Calculated properties

Q: What does DFT-r2SCAN give for Ge substituting for Si in TaMn2Si (Fm-3m) (1 in 8)?
A: The electronic DOS in a window of about ±0.4 eV centered on the Fermi energy is 0.624 states/eV per atom, the degree of spin polarisation around E_F is -88.71 %, the net magnetic moment of the simulation cell (spin only) is 7.999 μ_B and the largest local magnetic moment (spin contribution) is 0.700 μ_B.

Task: estimate the DFT (LDA) result for a Li-on-Ga substitution (Li_Ga) (site 2 of 3) in Ba2PtPd3Ga4 (C222, no. 21) (sublattice concentration 1/12).
Answer: electronic DOS in a window of about ±0.4 eV centered on the Fermi energy 0.513 states/eV per atom

Task: estimate the DFT-r2SCAN result for Sn3Ge4Si5 (P1, no. 1).
Answer: electronic DOS in a window of about ±0.4 eV centered on the Fermi energy 0.080 states/eV per atom

Q: What does DFT-HSE06 give for Co2FeNi6 (P-1, no. 2)?
A: The electronic DOS in a window of about ±0.4 eV centered on the Fermi energy is 0.337 states/eV per atom, the degree of spin polarisation around E_F is -39.85 % and the largest local magnetic moment (spin contribution) is 3.312 μ_B.

Task: estimate the DFT-HSE06 result for a Nb-on-Zr substitution (Nb_Zr) in ZrWTi3C5 (R3m, no. 160) (sublattice concentration 1/4).
Answer: electronic DOS in a window of about ±0.4 eV centered on the Fermi energy 0.203 states/eV per atom

Q: What does DFT-PBEsol give for a neutral missing Cu atom (v_Cu) (site 3 of 3) in CaCu12 (C2/m, no. 12) (26-atom supercell)?
A: The electronic DOS in a window of about ±0.4 eV centered on the Fermi energy is 0.326 states/eV per atom.

Q: What does DFT-PBEsol give for a Fe-on-Ir substitution (Fe_Ir) in Ba2IrO4 (I4/mmm, no. 139) (sublattice concentration 1/5)?
A: The electronic DOS in a window of about ±0.4 eV centered on the Fermi energy is 0.434 states/eV per atom, the degree of spin polarisation around E_F is -5.10 % and the largest local magnetic moment (spin contribution) is 3.635 μ_B.

Task: estimate the DFT-r2SCAN result for Pd3Cu3Sn2 (Pmmm, no. 47).
Answer: electronic DOS in a window of about ±0.4 eV centered on the Fermi energy 0.390 states/eV per atom

Q: What does EV93 give for a Nb-on-Ti substitution (Nb_Ti) in TiGa6 (P6_3/mmc, no. 194) (sublattice concentration 1/6)?
A: The electronic DOS in a window of about ±0.4 eV centered on the Fermi energy is 0.400 states/eV per atom.

Q: What does r²SCAN+rVV10 give for a neutral missing Sc atom (v_Sc) (site 1 of 3) in Sc5CuZn4 (P4/mmm, no. 123) (40-atom supercell)?
A: The electronic DOS in a window of about ±0.4 eV centered on the Fermi energy is 0.734 states/eV per atom.

Task: estimate the v2-sregTM result for Cu4Hg2SnPbSe8 (Imm2, no. 44).
Answer: electronic DOS in a window of about ±0.4 eV centered on the Fermi energy 0.404 states/eV per atom

Q: What does GFN1-xTB (tight binding) give for a neutral Mo-on-Ti antisite defect (Mo_Ti) (site 1 of 2) in ordered TiW0.5Mo0.5S4 (Pmm2, no. 25) (24-atom supercell) (remark: doubtful: it relaxed to a cell whose proportions differ from the given one's by over 8%)?
A: The electronic DOS in a window of about ±0.4 eV centered on the Fermi energy is 0.635 states/eV per atom.

Q: What does DFT-r2SCAN give for GdLaO2 (R-3m, no. 166)?
A: The electronic DOS in a window of about ±0.4 eV centered on the Fermi energy is 0.370 states/eV per atom, the degree of spin polarisation around E_F is 2.79 % and the largest local magnetic moment (spin contribution) is 6.745 μ_B.

Task: estimate the HSE12 result for La5IrGa2 (Pbam, no. 55).
Answer: electronic DOS in a window of about ±0.4 eV centered on the Fermi energy 0.694 states/eV per atom

Task: estimate the r²SCAN+D3(BJ) result for an Y-on-Zr substitution (Y_Zr) (11-fold site) in Zr4Sn (Imma, no. 74) (dopant: Y, 12.5%).
Answer: electronic DOS in a window of about ±0.4 eV centered on the Fermi energy 1.036 states/eV per atom

Q: What does BEEF-vdW give for a neutral missing Cu atom (v_Cu) in MgLa2Cu2 (P4/mbm, no. 127) (30-atom supercell)?
A: The electronic DOS in a window of about ±0.4 eV centered on the Fermi energy is 1.004 states/eV per atom.

Q: What does DFT-PBEsol give for Sr2Pd6Ge3 (P31m, no. 157)?
A: The electronic DOS in a window of about ±0.4 eV centered on the Fermi energy is 0.487 states/eV per atom.

Task: estimate the WC result for W substituting for Nb in Zr3NbC2N2 (R-3m) (1 in 4).
Answer: electronic DOS in a window of about ±0.4 eV centered on the Fermi energy 0.309 states/eV per atom

Task: estimate the r²SCAN+SOC result for Ga substituting for Ge (site 1 of 2) in SrMgRh2Ge2 (P4mm) (1 in 8).
Answer: electronic DOS in a window of about ±0.4 eV centered on the Fermi energy 0.376 states/eV per atom

Q: What does SCAN+rVV10 give for Nb4GeC2Sb (P-6m2, no. 187)?
A: The electronic DOS in a window of about ±0.4 eV centered on the Fermi energy is 0.432 states/eV per atom.

Task: estimate the DFT-PBEsol result for a Ni-on-Cu substitution (Ni_Cu) in CaCuO2 (P4/mmm, no. 123) (sublattice concentration 1/8) (remark: doubtful).
Answer: electronic DOS in a window of about ±0.4 eV centered on the Fermi energy 0.353 states/eV per atom and degree of spin polarisation around E_F -13.30 %

Q: What does DFT-r2SCAN give for YTi3O6 (R3)?
A: The electronic DOS in a window of about ±0.4 eV centered on the Fermi energy is 0.571 states/eV per atom, the G_VRH is 69.32 GPa, the Young's modulus (Voigt–Reuss–Hill average) is 186.4 GPa, the highest phonon frequency at q = 0 for the cell used in the calculation is 568.0 1/cm, the formation energy referenced to the R-3c phases of Ti2O3 and Y2O3 is 83.28 meV atom⁻¹ and the ν (Hill average) is 0.344.

Q: What does r²SCAN+SOC give for TiV3 (Fm-3m, no. 225)?
A: The electronic DOS in a window of about ±0.4 eV centered on the Fermi energy is 1.722 states/eV per atom.

Task: estimate the vdW-DF2 result for TaNb11 (Immm).
Answer: electronic DOS in a window of about ±0.4 eV centered on the Fermi energy 1.447 states/eV per atom